First-principles data

monoclinic zirconia (P2₁/c), complex formed by N replacing O and N replacing O, charge +1, spin 1/2, on the O site with 3 Zr at a mean 2.09 Å and the O site with 3 Zr at a mean 2.09 Å, about C1 symmetry, nucleus: O with 4 Zr at 2.16 to 2.28 Å, 5.09 Å from the atom with the most spin; r²SCAN on HSE06 geometries (remark: in a test radical the isotropic part was over 25% off the all-electron value); isotropic ¹⁷O hyperfine coupling a -6.40 MHz; axial ¹⁷O hyperfine coupling b (A∥ = a + 2b) -1.26 MHz
MgZnO2 (Pmc21), C on Mg's site, an ordered alloy; r²SCAN with HSE06 band edges (remark: a charge may not be stable; the host's gap may be too narrow); transition level above valence band (+2/0) 3.30 eV; transition level below conduction band (+2/0) 0.57 eV
hydroxylated monoclinic HfO2(-111), with 2.3 terminal OH and 2.3 bridging OH per nm², band of the bend of OH bonded to Hf and Mo (the higher in wavenumber of 2 such; one mode per cell) at the reacting site after the step O-MoF5* + H2O → O-MoF4(OH)* + HF (earlier: MoF6 binds at O-H and loses F as HF), 1.3 nm² cell; r²SCAN+rVV10 (remark: such values missed their lab check in r2SCAN+rVV10; other bonds also changed, which the equation doesn't show; the product may have lower forms); harmonic wavenumber 956 cm-1; harmonic wavenumber with D in place of H 745 cm-1
In-Ga-Zn oxide (amorphous, 2:1:2 metal atomic ratio), Zn atom (bonded to 5 O at 1.97 to 2.46 Å), undefected host, quenched structure no. 7; DFT (r2SCAN) (remark: such values missed their lab check; a learned potential made the glass); quadrupole coupling C_Q of ⁶⁷Zn -19.2 MHz; field-gradient asymmetry η 0.41
Si dangling bond (backed by two Si and one O) with Al in place of the Si near the interface of HfO2/SiO2 on Si(001), 0.5 Å deep in Si, interface 4, bottom Si(001)/SiO₂ interface; HISS (remark: one site in one model; shallow levels aren't counted); stable charge across the gap of Si 0.00 e
hydroxylated α-cristobalite SiO₂(101) (single silanols, 4.9 OH/nm²), band of the O-H stretch of OH bonded to Si (one mode per cell) at the reacting site after the step O-H* + Hf(OiPr)4 → O-Hf(OiPr)3* + iPrOH, cell area 1.6 nm²; r²SCAN+rVV10 (remark: not checked against measurements; the product may have lower forms); infrared intensity (per cell, field normal to the surface) 7.8 km/mol
bare β-Ga2O3(010), surface Ga atom (bonded to 3 O, and to O of the adsorbate; 0.1 Å below the adsorbate-free surface's top heavy atom; Ga-O 1.81 to 1.87 Å, Ga-adsorbate O 1.89 Å) beside reacted HCOOH (split into CHO2 (on Ga) and H (on O)), coverage 0.73 per nm²; PBEsol ΔSCF on r²SCAN+rVV10 geometries (remark: its lab check passed, but had no case like this; the surface is metastable, as it has a lower form; other products may be lower); core-level Ga 2p3/2 binding-energy shift (relative to the substrate's own line) 0.84 eV
the reaction HCOOH* → HCOO* + H* on Ru(0001) precovered with 1.9 chd per nm², 1.59 nm² cell, chd: 1,3-cyclohexadiene; harmonic transition-state theory on rev-vdW-DF2 (remark: this method missed its lab check on clean surfaces' barriers); log10 of the forward rate constant in s⁻¹ (200 °C) 13.0; log10 of the forward rate constant in s⁻¹ (300 °C) 13.1; log10 of the forward rate constant in s⁻¹ (400 °C) 13.1; log10 of the backward rate constant in s⁻¹ (300 °C, per site at unit coverages) 2.6
substitutional Zn on the Nb site in amorphous Ni₆₀Nb₄₀, averaged over the different sites; RPBE on r²SCAN geometries (remark: not checked against measurements; a learned potential made the glass; only 2 sites gave a value); substitution energy (against bulk Zn and bulk Nb) 0.23 eV
gas-phase dissociative electron attachment e⁻ + LaH(iPr)2 → LaH(iPr) + iPr⁻; CCSD(T)//ωB97X-D3(BJ) (remark: not checked against measurements); thermochemical threshold energy at 0 K 2.75 eV
diamond-cubic germanium, substitutional Y, at the measured lattice, charge 0, spin 1/2, about C3v symmetry, nucleus: Ge with 4 Ge at 2.43 to 2.61 Å and 1 Y at 2.92 Å, 5.68 Å from the atom with the most spin, mean of 3 alike; hybrid DFT (HSE06) (remark: this charge is never the stable one; probably depends on the cell's size; sensitive to the k-mesh; the isotropic part lacks core polarization); isotropic ⁷³Ge hyperfine coupling a -6.51 MHz; axial ⁷³Ge hyperfine coupling b (A∥ = a + 2b) -1.90 MHz
bare, unpassivated amorphous Al₂O₃, surface Al atom (bonded to 3 O, and to Cl of the adsorbate; 0.1 Å below the adsorbate-free surface's top heavy atom) beside reacted SiH2Cl2 (split into ClH2Si (on O) and Cl (on Al)), θ = 0.90 nm⁻²; PBEsol ΔSCF on r²SCAN+rVV10 geometries (remark: its lab check passed, but had no case like this; one small patch, and a learned potential made the glass; its calibration, in a metal, may not carry over; other products may be lower); core-level Al 2p3/2 binding energy (from the vacuum level of the adsorbate-free surface, calibrated to one measured line) 79.72 eV